DFT results

1. isolated neutral Te–Ta diatomic system, lowest electronic state found, unrestricted calculation: scalar-relativistic PBE0 (remark: unlike r2SCAN's) net number of unpaired spins (0.4 Å apart) 3, net number of unpaired spins (2.2 Å apart) 3
2. isolated neutral Cd–Cd atom pair, lowest electronic state found, unrestricted calculation: scalar-relativistic r2SCAN net number of unpaired spins (0.35 Å apart) 4, net number of unpaired spins (0.4 Å apart) 2, net number of unpaired spins (0.45 Å apart) 0.00, net number of unpaired spins (0.5 Å apart) 6, net number of unpaired spins (0.7 Å apart) 2, net number of unpaired spins (0.8 Å apart) 2
3. isolated neutral As–Ba diatomic system, lowest electronic state found, unrestricted calculation: scalar-relativistic r2SCAN net number of unpaired spins (0.7 Å apart) 5, net number of unpaired spins (0.8 Å apart) 1, net number of unpaired spins (0.9 Å apart) 1, net number of unpaired spins (1 Å apart) 1, net number of unpaired spins (1.1 Å apart) 1, net number of unpaired spins (1.2 Å apart) 1
4. an isolated pair of neutral Ir and Pb atoms, lowest electronic state found, spin-unrestricted: scalar-relativistic MP2 (remark: unlike r2SCAN's) net number of unpaired spins (0.45 Å apart) 3
5. isolated neutral As–Te diatomic system, lowest electronic state found, unrestricted calculation: scalar-relativistic ωB97M-V (remark: unlike r2SCAN's) net number of unpaired spins (0.7 Å apart) 1
6. an isolated pair of neutral Mg and Sb atoms, lowest electronic state found, spin-unrestricted: scalar-relativistic r2SCAN net number of unpaired spins (2 Å apart) 1, net number of unpaired spins (2.2 Å apart) 1, net number of unpaired spins (2.4 Å apart) 1, net number of unpaired spins (2.6 Å apart) 3
7. isolated neutral Rb–Cs diatomic system, lowest electronic state found, unrestricted calculation: scalar-relativistic LDA (remark: unlike r2SCAN's) net number of unpaired spins (1.3 Å apart) 2
8. isolated neutral Mo–Ta diatomic system, lowest electronic state found, unrestricted calculation: scalar-relativistic r2SCAN net number of unpaired spins (0.8 Å apart) 1, net number of unpaired spins (0.9 Å apart) 1, net number of unpaired spins (1 Å apart) 1, net number of unpaired spins (1.1 Å apart) 1, net number of unpaired spins (1.2 Å apart) 1, net number of unpaired spins (1.3 Å apart) 1